Calculated properties

crystal; symmetry; functional; elastic Debye temperature θD [K]
Sn₂ScLa₃Sr₂O₁₂; R3; MACE-MPA-0 (machine-learned potential); 403.9
AgNaBeSiSe₄; I4̄; GGA-PBEsol; 194.1